Q: What does HLE17 give for an In atom occupying a Ge lattice site (In<sub>Ge</sub>) in Co<sub>2</sub>Ge (cobalt germanide) [P4/nmm] (on 1 of 8 sublattice sites)?
A: The density of states N(E) averaged over approximately E<sub>F</sub> ± 0.4 eV is 0.785 states/eV per atom, the spin polarisation in the vicinity of the Fermi level is -53.73 %, the total spin magnetic moment of the cell is 18.43 Bohr magnetons and the largest on-site spin moment is 1.380 Bohr magnetons.